First-principles data

- TaFeP (#62): r2SCAN net spin moment 0.00 μB/atom
- ordered CdSe₀.₇₅S₀.₂₅ (#121): r2SCAN+rVV10 net spin moment 0.00 μB/atom